When trigonal HgNpS₂ (P3̄m1, #164) is calculated with r2SCAN+rVV10, the electron effective mass m* is 3.90 m₀. When monoclinic As₂La₆SbSe₃ (C2/m, #12) is calculated with r2SCAN+rVV10, the barycentre of the filled part of the Sb 5p band referenced to the Fermi energy is -2.37 eV, the 4s-projected electron count per As site in the occupied bands is 1.5, the barycentre of the filled part of the As 4s band referenced to the Fermi energy is -10.59 eV, the 4p-projected electron count per As site in the occupied bands is 3.8, the barycentre of the filled part of the As 4p band referenced to the Fermi energy is -2.62 eV and the 4p-projected electron count per Se site in the occupied bands is 4.5. We ran r2SCAN meta-GGA on Y4IrGa12 (Im-3m) and found that its formation enthalpy is -0.65 eV atom⁻¹. When orthorhombic AsBaInO (Pmc2₁, #26) is calculated with r2SCAN+rVV10, the 4s-projected electron count per As site in the occupied bands is 1.6, the occupied As 4s band centre relative to the VBM is -9.91 eV, the 4p-projected electron count per As site in the occupied bands is 4.2, the occupied As 4p band centre relative to the VBM is -1.61 eV, the 2p-projected electron count per O site in the occupied bands is 5.0 and the occupied O 2p band centre relative to the VBM is -3.62 eV. When rhombohedral Cd₂EuI₆ (R3̄m, #166) is calculated with r2SCAN+rVV10, the nearest-neighbour Cd–I distance is 3.02 angstrom and the nearest-neighbour Eu–I distance is 3.19 angstrom. When orthorhombic GeNi₅P₂ (Immm, #71) is calculated with r2SCAN meta-GGA, the cell volume per atom is 11.8 Å³ per atom. We ran r2SCAN meta-GGA on tetragonal AuPt₂Ti (P4/mmm, #123) and found that its reflectivity at 450 nm is 58 %, its reflectivity at 550 nm is 58 %, its reflectivity at 633 nm is 55 % and its reflectivity at 650 nm is 55 %. When tetragonal HfRu₂Sc (P4/mmm, #123) is calculated with r2SCAN meta-GGA, the imaginary part of the interband dielectric function at 0.5 eV is 20, the imaginary part of the interband dielectric function at 0.75 eV is 9.8, the imaginary part of the interband dielectric function at 1 eV is 3.0, the imaginary part of the interband dielectric function at 1.25 eV is 3.5, the imaginary part of the interband dielectric function at 1.5 eV is 9.7 and the imaginary part of the interband dielectric function at 2 eV is 19. When tetragonal Ir₃La₂Si₄Ti (P4̄m2, #115) is calculated with r2SCAN meta-GGA, the formation enthalpy is -0.99 eV atom⁻¹. When TiNbInC (P-6m2) is calculated with r2SCAN meta-GGA, the imaginary part of the interband dielectric function at 3 eV is 17 and the imaginary part of the interband dielectric function at 5 eV is 13. We ran r2SCAN+rVV10 on monoclinic Ca₃PSb (P2₁/c, #14) and found that its formation enthalpy is -1.26 eV atom⁻¹. We ran r2SCAN+rVV10 on monoclinic B₂Ba₃S₆ (C2/c, #15) and found that its electron density-of-states effective mass is 1.0 m₀, its effective density of states for electrons at room temperature is 2.5e+19 cm⁻³, its E_CB2 − E_CB1 is 0.22 eV, its effective mass of holes is 1.8 m₀, its m_h* (DOS) is 4.1 m₀ and its valence-band effective DOS at room temperature is 2.1e+20 cm⁻³. When orthorhombic CrK₂O₄Rb (Fmm2, #42) is calculated with HSE06 hybrid DFT, the calculated VBM–CBM gap is 2.48 eV. We ran r2SCAN meta-GGA on monoclinic KO₈Ru₂ (C2/m, #12) and found that its ruthenium site moment is 0.20 μB. We ran r2SCAN+rVV10 on NaMgInBr6 (P-31c) and found that its E_hull is 10 meV/atom, its crystal binding energy relative to isolated atoms is 3.02 eV atom⁻¹ and its D_calc is 4.13 g/cm^3. When tetragonal Nb₄RuTa₄ (I4/mmm, #139) is calculated with r2SCAN meta-GGA (remark: metallic, and in good metals electrons carry most of the heat), the electronic part of the thermal conductivity at room temperature derived from the electrical resistivity via the W–F law is 29 W m⁻¹ K⁻¹, the Pugh's ductility index (B/G) is 3.95, the longitudinal sound velocity v_L is 4.64 km s⁻¹, the transverse elastic wave velocity v_t is 2.02 km s⁻¹, the average speed of sound is 2.28 km s⁻¹, the Θ_D is 262 K and the minimal lattice thermal conductivity (k_min) is 0.72 W m⁻¹ K⁻¹. We ran r2SCAN+rVV10 on rhombohedral Br₆DyNa₃ (R3, #146) and found that its electron density-of-states effective mass is 7.8 m₀, its effective density of states for electrons at room temperature is 5.5e+20 cm⁻³, its E_CB2 − E_CB1 is 0.02 eV, its effective mass of holes is 4.3 m₀, its m_h* (DOS) is 4.5 m₀ and its valence-band effective DOS at room temperature is 2.4e+20 cm⁻³. When orthorhombic Ag₃S₄Ta (Pmn2₁, #31) is calculated with r2SCAN meta-GGA, the energy spacing of the two uppermost valence bands is 0.38 eV. When orthorhombic CaFeN₄Zr₂ (Cmcm, #63) is calculated with r2SCAN meta-GGA, the cell volume per atom is 12.6 Å³ per atom. When orthorhombic B₂Ga₂O₇Sr (Cmcm, #63) is calculated with r2SCAN meta-GGA, the bulk modulus is 92 GPa. When 4H-Ag is calculated with r2SCAN meta-GGA, the imaginary part of the interband dielectric function at 0.5 eV is 0.80, the imaginary part of the interband dielectric function at 0.75 eV is 1.3, the imaginary part of the interband dielectric function at 1 eV is 1.7, the imaginary part of the interband dielectric function at 1.25 eV is 6.1, the imaginary part of the interband dielectric function at 1.5 eV is 2.4 and the imaginary part of the interband dielectric function at 2 eV is 1.1. We ran r2SCAN+rVV10 shifted to the HSE06 gap on C5H5N3O4 (P21/c) and found that its n (E ∥ b, λ = 589 nm) is 1.76, its 589 nm refractive index along an indicatrix axis inclined at 21° to a is 1.80 and its refractive index (589 nm, 13° from c) is 2.06. We ran r2SCAN+rVV10 on monoclinic H₇N₂O₄PZn (P2₁/c, #14) and found that its electron density-of-states effective mass is 0.48 m₀, its effective density of states for electrons at room temperature is 8.2e+18 cm⁻³, its E_CB2 − E_CB1 is 0.50 eV, its effective mass of holes is 14 m₀, its m_h* (DOS) is 15 m₀ and its valence-band effective DOS at room temperature is 1.5e+21 cm⁻³. When trigonal AsMnO₆V (P3̄1c, #163) is calculated with HSE06 hybrid DFT, the calculated minimum direct band gap is 1.49 eV. We ran r2SCAN meta-GGA on Sc5Cu4In (P4/mmm) and found that its mean Bader atomic volume of scandium is 11.9 Å³, its mean Bader atomic volume of copper is 22.6 Å³ and its mean Bader atomic volume of indium is 30.2 Å³. We ran r2SCAN meta-GGA on monoclinic FePdPt (C2/c, #15) and found that its average net Bader charge per Fe atom is 0.83 e, its average net Bader charge per Pd atom is -0.24 e and its average net Bader charge per Pt atom is -0.59 e. We ran r2SCAN meta-GGA on tetragonal Al₃EuGa (I4mm, #107) and found that its europium site moment is 6.85 μB. We ran r2SCAN meta-GGA on Sc2NiIr3 (R-3m) and found that its calculated E_g (with SOC) is 0.00 eV. We ran HSE06 hybrid DFT on MgHgS2 (Cm) and found that its calculated minimum direct band gap is 2.04 eV, its calculated E_g (with SOC) is 2.03 eV and its calculated min. direct gap (incl. SOC) is 2.03 eV. When tetragonal LaScSn₆ (P4/mmm, #123) is calculated with r2SCAN meta-GGA, the shear modulus is 17.8 GPa, the Young's modulus is 48.8 GPa, the Poisson's ratio is 0.37, the D_calc is 7.16 g/cm^3, the bulk modulus B is 61.2 GPa and the Ranganathan–Ostoja-Starzewski anisotropy index is 1.6. When orthorhombic Ag₂La (Cmcm, #63) is calculated with r2SCAN meta-GGA, the La 5d projected DOS at the Fermi level (states/eV per La atom) is 0.97, the La 4f projected DOS at the Fermi level (states/eV per La atom) is 0.13 and the Ag 4d projected DOS at the Fermi level (states/eV per Ag atom) is 0.037. We ran r2SCAN meta-GGA on CsEuW2O8 (C2/c) and found that its formation enthalpy is -2.60 eV atom⁻¹.